First-principles data

crystal  functional  remark  log10 of the desorption rate constant in s⁻¹ (200 °C)  log10 of the desorption rate constant in s⁻¹ (300 °C)  log10 of the desorption rate constant in s⁻¹ (400 °C)
CH3C(CH2)OH adsorbed on the Ru(10-15) surface  detailed balance with unit sticking on RPBE//rev-vdW-DF2  the same calculation in rev-vdW-DF2 missed its lab check on binding energies  8.9  10.4  11.4
SiH2I2 adsorbate on the Si termination of hexagonal MoSi2(10-11)  detailed balance with unit sticking on rev-vdW-DF2  this method missed its lab check on binding energies  10.6  11.6  12.2
atomic Cl adsorbed on Co/Si-terminated CoSi2(110)  detailed balance with unit sticking on optB88-vdW//rev-vdW-DF2  the same calculation in rev-vdW-DF2 missed its lab check on binding energies  -20.8  -14.7  -10.4
BH3 adsorbed on Mo(110)  detailed balance with unit sticking on RPBE//rev-vdW-DF2  the same calculation in rev-vdW-DF2 missed its lab check on binding energies  -8.8  -4.4  -1.3
C2H2 adsorbed at the Si-terminated (011) face of MnP-structured RhSi, with axes b < a < c  detailed balance with unit sticking on rev-vdW-DF2  this method missed its lab check on binding energies  -5.3  -1.3  1.4
CH3NCCH2/Al3Sc(111) with mixed Al/Sc termination  detailed balance with unit sticking on r²SCAN+rVV10//rev-vdW-DF2  the same calculation in rev-vdW-DF2 missed its lab check on binding energies  -9.6  -4.7  -1.3
Al(C2H5)Cl2/CoAl(110) with mixed Al/Co termination  detailed balance with unit sticking on r²SCAN+rVV10//rev-vdW-DF2  the same calculation in rev-vdW-DF2 missed its lab check on binding energies; some starts fell apart, so it may be short-lived; the slab's lower magnetic state isn't used  -3.2  0.3  2.8
PF3 adsorbed on Ru/Si-terminated CsCl-type RuSi(110)  detailed balance with unit sticking on rev-vdW-DF2  this method missed its lab check on binding energies  1.0  3.7  5.5